[first-order quasi-harmonic phonons in HSE06 (with r2SCAN's k-mesh correction)] defect chalcopyrite Ga2S4Zn: volume at 300 K with vibrations by HSE06 = 21.47 Å³ per atom, share of the positive part of the expansion at 300 K that modes with a negative Grüneisen parameter cancel, by HSE06 = 2 %
[first-order quasi-harmonic phonons in HSE06 (with r2SCAN's k-mesh correction)] Al3O7SmSr (#35): volume at 300 K with vibrations by HSE06 = 13.31 Å³ per atom, share of the positive part of the expansion at 300 K that modes with a negative Grüneisen parameter cancel, by HSE06 = 0.00 %